Calculated properties

1. Y3RhIr2Zn3 (P-62m): r2SCAN (remark: metallic, and in good metals electrons carry most of the heat) bulk/shear modulus ratio 2.96, compressional wave velocity 4.28 km s⁻¹, v_t 2.07 km s⁻¹, average sound speed v_avg 2.32 km s⁻¹, Debye characteristic temperature 260 K, glass limit of κ_lat 0.66 W/mK
2. Co(NO₃)₂·2H₂O (P2₁/c, #14): r2SCAN+U+rVV10 bulk/shear modulus ratio 1.64, compressional wave velocity 4.49 km s⁻¹, v_t 2.60 km s⁻¹, average sound speed v_avg 2.89 km s⁻¹, Debye characteristic temperature 409 K, glass limit of κ_lat 1.2 W/mK
3. Sc₆Pd₅Ge (Immm, #71): r2SCAN (remark: metallic, and in good metals electrons carry most of the heat) bulk/shear modulus ratio 3.29, compressional wave velocity 4.92 km s⁻¹, v_t 2.29 km s⁻¹, average sound speed v_avg 2.58 km s⁻¹, Debye characteristic temperature 293 K, glass limit of κ_lat 0.77 W/mK
4. Ni2Ir (C2/m): r2SCAN (remark: metallic, and in good metals electrons carry most of the heat) bulk/shear modulus ratio 2.38, compressional wave velocity 5.18 km s⁻¹, v_t 2.69 km s⁻¹, average sound speed v_avg 3.01 km s⁻¹, Debye characteristic temperature 391 K, glass limit of κ_lat 1.1 W/mK
5. Fe₄As₅O₁₃ (P1̄, #2): r2SCAN+U bulk/shear modulus ratio 1.65, compressional wave velocity 4.51 km s⁻¹, v_t 2.61 km s⁻¹, average sound speed v_avg 2.89 km s⁻¹, Debye characteristic temperature 360 K, glass limit of κ_lat 0.94 W/mK
6. LiC12 (P6/mmm): r2SCAN+rVV10 (remark: metallic, and in good metals electrons carry most of the heat) bulk/shear modulus ratio 1.45, compressional wave velocity 11.9 km s⁻¹, v_t 7.14 km s⁻¹, average sound speed v_avg 7.90 km s⁻¹, Debye characteristic temperature 1154 K, glass limit of κ_lat 3.5 W/mK
7. FeRh5Pt4 (P4/mmm): r2SCAN (remark: metallic, and in good metals electrons carry most of the heat) bulk/shear modulus ratio 2.49, compressional wave velocity 5.04 km s⁻¹, v_t 2.58 km s⁻¹, average sound speed v_avg 2.89 km s⁻¹, Debye characteristic temperature 355 K, glass limit of κ_lat 0.97 W/mK
8. Ba₄WN₄Cl₂ (P2₁/m, #11): r2SCAN+rVV10 bulk/shear modulus ratio 1.98, compressional wave velocity 3.28 km s⁻¹, v_t 1.80 km s⁻¹, average sound speed v_avg 2.01 km s⁻¹, Debye characteristic temperature 205 K, glass limit of κ_lat 0.45 W/mK
9. SrIn₂Ge₂ (P3̄m1, #164): r2SCAN (remark: metallic, and in good metals electrons carry most of the heat) bulk/shear modulus ratio 1.64, compressional wave velocity 3.91 km s⁻¹, v_t 2.27 km s⁻¹, average sound speed v_avg 2.51 km s⁻¹, Debye characteristic temperature 250 K, glass limit of κ_lat 0.52 W/mK
10. Ca₅GeSe₆ (C2/m, #12): r2SCAN+rVV10 bulk/shear modulus ratio 1.50, compressional wave velocity 5.05 km s⁻¹, v_t 3.00 km s⁻¹, average sound speed v_avg 3.32 km s⁻¹, Debye characteristic temperature 337 K, glass limit of κ_lat 0.71 W/mK
11. Mg₂AlO₂(BO₃) (Pbam, #55): r2SCAN bulk/shear modulus ratio 1.78, compressional wave velocity 9.62 km s⁻¹, v_t 5.46 km s⁻¹, average sound speed v_avg 6.07 km s⁻¹, Debye characteristic temperature 871 K, glass limit of κ_lat 2.7 W/mK
12. NiHg (Pm3̄m, #221): r2SCAN (remark: metallic, and in good metals electrons carry most of the heat) bulk/shear modulus ratio 5.31, compressional wave velocity 3.52 km s⁻¹, v_t 1.37 km s⁻¹, average sound speed v_avg 1.55 km s⁻¹, Debye characteristic temperature 187 K, glass limit of κ_lat 0.57 W/mK
13. V₂PdPt₃ (Pmm2, #25): r2SCAN (remark: metallic, and in good metals electrons carry most of the heat) bulk/shear modulus ratio 2.09, compressional wave velocity 4.91 km s⁻¹, v_t 2.65 km s⁻¹, average sound speed v_avg 2.96 km s⁻¹, Debye characteristic temperature 362 K, glass limit of κ_lat 0.96 W/mK
14. RbK₂Mn₂F₇ (I4/mmm, #139): r2SCAN+U bulk/shear modulus ratio 2.19, compressional wave velocity 5.03 km s⁻¹, v_t 2.68 km s⁻¹, average sound speed v_avg 2.99 km s⁻¹, Debye characteristic temperature 354 K, glass limit of κ_lat 0.91 W/mK
15. Sr₂NiAgSn₄ (Amm2, #38): r2SCAN (remark: metallic, and in good metals electrons carry most of the heat) bulk/shear modulus ratio 2.00, compressional wave velocity 3.79 km s⁻¹, v_t 2.07 km s⁻¹, average sound speed v_avg 2.31 km s⁻¹, Debye characteristic temperature 232 K, glass limit of κ_lat 0.50 W/mK
16. La₂Ir₄SnAs₃ (P4̄m2, #115): r2SCAN (remark: metallic, and in good metals electrons carry most of the heat) bulk/shear modulus ratio 2.91, compressional wave velocity 4.37 km s⁻¹, v_t 2.12 km s⁻¹, average sound speed v_avg 2.39 km s⁻¹, Debye characteristic temperature 265 K, glass limit of κ_lat 0.67 W/mK